## Sc<sub>2</sub>O<sub>3</sub> (scandia) [R3m], under uniaxial strain of -2.4% in the [11-20] direction
GGA-PBE results
CBM effective mass: 0.88 m_0

## Hf2ZrSiO8 [I-4m2], on the lattice of Hf2TiSiO8
r²SCAN results
CBM effective mass: 0.68 m_0

## O<sub>9</sub>Pb<sub>3</sub>TiZr<sub>2</sub> [Amm2], ε<sub>biax</sub> = -4.5% in the (100) plane
r²SCAN results
remark: doubtful
CBM effective mass: 0.53 m_0

## TiSiC2 [P3m1], at 3 GPa
GLLB-SC results
remark: doubtful
CBM effective mass: 1.04 m_0

## ordered Mg<sub>0.5</sub>Zn<sub>0.5</sub>Ga<sub>2</sub>O<sub>4</sub> [F-43m]
PBE+U results
CBM effective mass: 0.25 m_0

## ordered Ge<sub>0.5</sub>Si<sub>0.5</sub>O<sub>2</sub> [P-42<sub>1</sub>m], ε<sub>biax</sub> = +1.2% in the (100) plane
GGA-PBEsol results
CBM effective mass: 0.32 m_0

## GaY2N3 [P3m1]
DFT-LDA results
CBM effective mass: 0.20 m_0

## MgNb<sub>2</sub>O<sub>6</sub> (magnesium niobate) [P4<sub>2</sub>/mnm], ε<sub>biax</sub> = -1.5% in the (001) plane
GGA-PBEsol results
remark: doubtful: the k-points may have missed a band edge, or a crossing of bands
CBM effective mass: 1.27 m_0